Computed values

* NaBS₂ (R-3c), (0001) surface plane, top layer NaBS₂, then NaBS₂, from the bulk band edges: r²SCAN E_vac − E_VBM 5.4 eV